## Co2KCsCl8 (P-1)
r2SCAN+U+rVV10 results
effective mass mn* for electrons 2° away from the c axis: 24 m_e
conduction-band effective mass at 2° to the b direction: 39 m_e

## VTe3 (P21/c)
r2SCAN+rVV10 results
me*[010]: 2.9 m_e
conduction-band effective mass along c: 3.7 m_e
conduction-band effective mass along the bc-plane normal: 14 m_e

## PuPm2Sr3N6 (C2/m)
DFT (r2SCAN) results
me*[010]: 4.9 m_e
electron effective mass at 5° from the a axis: 7.0 m_e
electron effective mass at 5° from the normal to the ab plane: 9.1 m_e

## GaTe (C2/m)
r2SCAN+rVV10 results
me*[010]: 0.17 m_e
effective electron mass along c*: 0.31 m_e
effective electron mass in the a direction: 0.72 m_e